{"formula": "MoCo3Pt2Ni2 intermetallic", "sg": "P-4m2", "case": "P = 4 GPa", "xc": "DFT (PBEsol)", "atomic volume [Å³ per atom]": 12.0}